HSE06 (relaxed in HSE06) + transition-state theory with r2SCAN prefactors gives interstitial H in amorphous InGaZnO4 of low density (5.24 g/cm³) (168-atom sample no. 8) (remark: a learned potential made the glass; the activation energy is too high, to judge by measurements) an activation energy of the defect's diffusivity (charge +1, 100 to 400 °C) of 1.53 eV and a log10 of the diffusivity's Arrhenius prefactor in cm²/s (charge +1, 100 to 400 °C) of -1.9.